DFT results

Compound, Case, Method, Remark, Saddle-point energy relative to the isolated reactants [eV]
bare Ru(0001) surface, "reaction CCTBA → C12H9Co2O6* + H* (by C-H scission; CCTBA = dicobalt hexacarbonyl tert-butylacetylene), 1.01 nm² cell", RPBE//r2SCAN+rVV10, r2SCAN+rVV10 missed its lab check on barriers, -2.25